formula & case & functional & remark & thermodynamic transition level ε(-3/-4) relative to the 4H-SiC valence band maximum [eV] & E$_C$ − E(-3/-4) for 4H-SiC [eV] & (-3/-4) charge transition level above the VBM of amorphous SiO$_2$ [eV] & CTL (-3/-4) depth below the a-SiO$_2$ CBM [eV] \\
\hline
vacancy on the Si site near the interface of SiO$_2$ on the polar faces of 4H-polytype SiC, model 3 & Si face ((0001)) of 4H-SiC in contact with SiO$_2$, interface 1, 0.6 Å in on the 4H-SiC side, 3 C + 1 O neighbours bonded & hybrid DFT (HSE06) & one site in one model; one charge is only metastable; includes a wider rearrangement of the stack; this method missed its lab check & 3.61 & -0.47 & 6.13 & 1.35 \\